First-principles data

Crystal; Case; Theory; Remark; Segregation energy relative to an interstitial site in bulk Mo (negative = favorable segregation) [eV]
N at the Σ3 (110) twist grain boundary in bcc Mo; most stable interstitial site, one solute atom per 0.84 nm²; r2SCAN; this method missed its lab check; -1.38